Simulation summary

ZrCl4 adsorbed on TiN(111), with a full layer of NH in the places of the next N (coverage 1.08 per nm², intact) was studied in rev-vdW-DF2 (remark: not checked against measurements; an idealized termination), where its electronic adsorption energy ΔE_ads, exothermic negative equals -1.42 eV.
Within r2SCAN (VASP), tin on an arsenic site at a coherent twin boundary (CTB) on (111) in cubic boron arsenide (BAs) in F4̄3m, #216 (rotational twin, defect charge q = -1) (remark: not checked against measurements; uncertain by about 0.005 eV from the potential step across the fault) is found to have a dopant segregation energy at the site closest to the fault plane, taken from the side of the polar fault with the lower dopant energy, negative values meaning segregation is favored of -0.085 eV.
Within r2SCAN+rVV10, an isolated Ru adatom on clean Ta-terminated θ-TaN(0001) (no reaction with the surface) (remark: this method missed its lab check; the program warned about an electronic state; the slab's magnetism may be an artefact) is found to have an energy released on adsorbing a free atom from vacuum (positive if exothermic) of 6.98 eV.
polar orthorhombic (Pca21) ZrO2 with Ga on 6.25% of the cation sites, Sc on 6.25% of the cation sites and compensating vacancies on 3.12% of the O sites (stress-free, one quasi-random Zr28Ga2Sc2O62 cell, single domain, axis 1 the long one and 3 along the polarization as counted from fluorite) was studied in HSE06 hybrid DFT (remark: not checked against measurements; the polar phase is strongly distorted; functionals disagree widely), where its e33 equals -0.82 C/m2.